Simulation summary

We ran r2SCAN+D3(BJ) on V2W (P-3m1) and found that its mean atomic volume is 13.9 Å^3/atom.
We ran DFT-r2SCAN on a Cd dopant on a Ga site (Cd_Ga) (site 1 of 4) in rhombohedral Ga4AlP3As2 (R3m, rhombohedral) (1 in 16) and found that its substitution energy is 1.48 eV.
When rhombohedral Ta4Cr3C7 (R3, rhombohedral) is calculated with DFT-r2SCAN, the a is 8.186 angstrom and the c lattice constant is 7.561 angstrom.
When tetragonal Mn2Co4Au2N (I4/mmm, tetragonal) is calculated with DFT-PBEsol, the ρ_calc is 12.09 g/cm³, the nearest-neighbor distance averaged over all atoms is 2.078 angstrom, the a is 5.309 angstrom, the c lattice constant is 7.348 angstrom and the avg. NN distance (Co) is 1.922 angstrom.
When Mg4Pd6BiSb (C2/m) is calculated with MACE-MPA-0 (machine-learned potential), the bulk modulus K is 90 GPa.
We ran DFT-PBEsol on the (110) facet of tetragonal SrPbSe2 (P4/mmm, tetragonal) (18.4 Å film) and found that its E_vac − E_VBM is 4.27 eV.
We ran HISS on the (100) facet of orthorhombic YbMgGe (Pnma, orthorhombic) (3.6 Å film) and found that its calculated Eg is 0.72 eV.
We ran DFT-r2SCAN on an As dopant on a Ta site (As_Ta) in D022 TaPd3 (1 in 9) and found that its density of electronic states g(E) within roughly 0.4 eV on either side of the Fermi level is 0.385 states/eV per atom.
When a neutral In vacancy (5-fold site) in CaPd2In7 (I4/mmm) (30-atom cell) is calculated with r2SCAN+D3(BJ), the density of electronic states g(E) within roughly 0.4 eV on either side of the Fermi level is 0.383 states/eV per atom.
We ran r2SCAN+rVV10+SOC on a 2D slab of orthorhombic InSbTe3 (Pnma, orthorhombic) (4 layers) and found that its electron effective mass is 0.32 m₀.
We ran DFT-PBEsol on cubic Sb5Se8 (F-43m, cubic) and found that its calculated Eg is 0.00 eV.
We ran DFT-PBEsol on Zr3NbCu2 (P4/mmm) and found that its density of electronic states g(E) within roughly 0.2 eV on either side of the Fermi level is 1.196 states/eV per atom, its elastic modulus C11 is 137.2 GPa, its elastic modulus C12 is 147.0 GPa, its elastic modulus C13 is 106.8 GPa, its elastic modulus C33 is 144.9 GPa and its elastic modulus C44 is 52.51 GPa.